First-principles data

Crystal, Symmetry, System, Functional, Remark, Surface energy σ [J/m2]
NiBi2 (110) surface, "Pa-3, no. 205", 9.2 Å thick, rev-vdW-DF2, doubtful: it includes the strain energy of another functional's geometry, 0.7
ordered Ga2Se1.5Te1.5 (010) surface, "Cm, no. 8", 8.1 Å thick, rMS-RPBEl, doubtful: it includes the strain energy of another functional's geometry, 0.2